First-principles data

TiSi2O6 (C2), -1% biaxial strain in the (001) plane | rigid-ion Morse (force field) | strain energy E_s 0.612 meV per atom | mean in-plane normal stress in the tension-positive convention -0.704 GPa
elemental silicon (#12), +1.6% equibiaxial strain in (001), other strain components zero | DFT-r2SCAN | strain energy E_s 6.591 meV per atom | mean in-plane normal stress in the tension-positive convention 3.050 GPa
CHfSiTa (#160), +1.2% isotropic strain within the (0001) plane | PET-MAD-S 1.6 (machine-learned potential) | strain energy E_s 2.720 meV per atom | mean in-plane normal stress in the tension-positive convention 2.655 GPa
AsNb4P3 (#8), +1.6% isotropic strain within the (100) plane | PET-MAD-S 1.6 (machine-learned potential) | strain energy E_s 8.039 meV per atom | mean in-plane normal stress in the tension-positive convention 4.818 GPa
Al4AsP3 (#8), uniaxial [010] strain of -3.6%, laterally clamped | GFN1-xTB (tight binding) | strain energy E_s 11.71 meV per atom | uniaxial tensile stress (negative in compression) -5.059 GPa
PbCl2 (Fm-3m), +3% uniaxial strain along [110], other dimensions held | DFT-PBEsol | strain energy E_s 4.429 meV per atom | uniaxial tensile stress (negative in compression) 1.665 GPa
As2In6P3Sb (#156), -1.5% equibiaxial strain in (0001), other strain components zero | PW91 | strain energy E_s 5.278 meV per atom | mean in-plane normal stress in the tension-positive convention -2.021 GPa
theta-aluminium oxide, +1.6% isotropic strain within the (001) plane | CHGNet 0.3.0 (machine-learned potential) | strain energy E_s 4.366 meV per atom | mean in-plane normal stress in the tension-positive convention 4.628 GPa